crystal, space group, case, theory, electronic DOS in a window of about ±0.4 eV centered on the Fermi energy [states/eV per atom]
Mg4 Sr1 Zn1, Pmma, "neutral Sr-site vacancy (V_Sr), supercell of 48 atoms", HSE03, 0.440
Ge8 Mo1 Nb2 Ta1, Pm, -, vdW-DF2, 0.542